Crystal & Symmetry & measured & Theory & Remark & Bulk modulus [GPa] \\
\hline
Sr7CaNi2S12 & R32 & - & PET-OMat-S (machine-learned potential) & - & 47 \\
strontium orthosilicate & P2_1/m, #11 & - & SevenNet-l3i5 (machine-learned potential) & - & 61 \\
half-Heusler ZrNiBi & - & - & r²SCAN & - & 114 \\
Fe4Ir4Mn4Al3Ga & P-43m & - & MACE-MPA-0 (machine-learned potential) & - & 172 \\
V4Co4Si3Ge & P-43m, #215 & - & SevenNet-l3i5 (machine-learned potential) & - & 209 \\
BaSrSI2 & P1 & - & PET-OMAD-S+D3(BJ) (machine-learned potential) & - & 23 \\
KTlCl2 & Fm-3m, #225 & - & PET-OMat-S (machine-learned potential) & - & 21 \\
BeZn3Se3S & R3m, #160 & - & GGA-PBEsol & - & 72 \\
FeCo3Ni12 & P4/mmm, #123 & - & MEAM (force field) & - & 193 \\
Hf6CN & P-31c, #163 & - & HSE & - & 155 \\
Zr2Ni2InSb & I-42d & - & PET-OMat-S (machine-learned potential) & - & 108 \\
Ca2Pd6Ga & C2/m, #12 & - & GGA-PBEsol & - & 115 \\
Ga3BNP3 & Cm, #8 & - & MACE-MPA-0 (machine-learned potential) & - & 79 \\
CsZnAs & P-6m2 & - & GGA-PBEsol & - & 33 \\
Ag2HgGeSOTe2 & P1, #1 & - & GGA-PBEsol & - & 52 \\
BaSrLa2CoTe2O12 & R3, #146 & - & HSE & - & 108 \\
KBr & R3m & KBr (Fm-3m): bulk modulus = 15 GPa & HSE & - & 14 \\
Ag2Cu3 & R-3m & - & GGA-PBEsol & - & 141 \\
Ba2La6Te3S5 & Imm2, #44 & - & SevenNet-l3i5 (machine-learned potential) & - & 52 \\
MgBi2Te4 & R-3m, #166 & - & PET-OMat-S+D3(BJ) (machine-learned potential) & - & 44 \\
PbSnSSe & Cm, #8 & - & PET-OMat-S (machine-learned potential) & - & 20 \\
tistarite (titanium(III) oxide) & - & bulk modulus = 207.6 GPa (adiabatic) & MACE-MPA-0 (machine-learned potential) & - & 209 \\
Fe4Co3 & R-3m, #166 & - & MEAM (force field) & - & 207 \\
Nb2SnPb3 & Fdd2, #43 & - & PET-MAD-S 1.6 (machine-learned potential) & - & 85 \\
V11Mo & Immm, #71 & - & GGA-PBEsol & - & 204 \\
Fe2Pd6Cu & Fmmm, #69 & - & r²SCAN & - & 177 \\
Ti2NiAl3 & P6_3/mmc, #194 & - & r²SCAN & doubtful & 133 \\
Pt2PdNi5 & R3m, #160 & - & EAM (force field) & - & 175 \\
Zr3Ti5Si8 & Pm & - & PET-OMat-S (machine-learned potential) & - & 141 \\
TaPt4 & I4/m, #87 & - & EAM (force field) & - & 214 \\
SrMgLaIn & F-43m & - & PET-OMAD-S (machine-learned potential) & - & 35 \\
Zr2NbPd & P4/mmm, #123 & - & GGA-PBEsol & - & 142 \\